| formula | space group | case | theory | remark | result | measured |
|---|---|---|---|---|---|---|
| WScAs₃ | Cm, monoclinic | - | r2SCAN+rVV10 | - | total magnetic moment per atom 0.00 μB per atom | - |
| Zr3O7 | P21/c | - | r2SCAN+rVV10 | - | total magnetic moment per atom 0.00 μB per atom | - |
| Li2Mn2GeO5 | Cmc21 | - | DFT (r2SCAN) | - | enthalpy of formation -1.99 eV/atom | - |
| SrMg2O3 | Immm | - | r2SCAN+rVV10 | - | ρ 4.21 g/cm^3; formation energy with respect to competing phases 72 meV/atom; atomization energy per atom 5.31 eV/atom | - |
| Cu₅Si₃ | Cmcm, orthorhombic | - | DFT (r2SCAN) | - | total magnetic moment per atom 0.00 μB per atom | - |
| Al₈Cr₂Mo | C2/m, monoclinic | spin-restricted | DFT (r2SCAN) | - | enthalpy of formation -0.18 eV/atom | - |
| BiHgNa | Pnma, orthorhombic | - | r2SCAN+rVV10 | - | enthalpy of formation -0.22 eV/atom | - |
| Hf₃SbAs₂ (101̄2) | P6₃/mmc, hexagonal | - | DFT (r2SCAN) | - | surface formation energy 1.06 J m-2 | - |
| MoCuF₅ | C2/c, monoclinic | - | hybrid DFT (HSE06) | - | total magnetic moment per atom 0.00 μB per atom | - |
| AuWNbTi | P4/nmm, tetragonal | - | DFT (r2SCAN) | - | enthalpy of formation -0.17 eV/atom | - |
| ScGe₃As₅ | P3m1, trigonal | - | r2SCAN+rVV10 | - | enthalpy of formation -0.34 eV/atom | - |
| CrFeBa₂O₅ | Pmc2₁, orthorhombic | - | r2SCAN+U | - | total magnetic moment per atom 0.00 μB per atom | - |
| Ni₃Mn₂Th | Cmmm, orthorhombic | - | DFT (r2SCAN) | not an altermagnet | maximum spin polarization of the current over all directions 0.00 %; largest altermagnetic band splitting 0.00 eV; average AM spin splitting 0.000 eV | - |
| α-ThSi2-type LaSi2 | I41/amd | - | DFT (r2SCAN) | - | enthalpy of formation -0.70 eV/atom | formation enthalpy = -183 kJ/mol (298 K) |
| Mn₈Pr₄GeSi₃C₄ | Pm, monoclinic | - | DFT (r2SCAN) | - | ρ 6.40 g/cm^3; formation energy with respect to competing phases 22 meV/atom; electronic DOS g(EF) 0.38 per eV per atom | - |
| Li2Co | R-3m | - | DFT (r2SCAN) | - | shear modulus 18 GPa; E 48 GPa | - |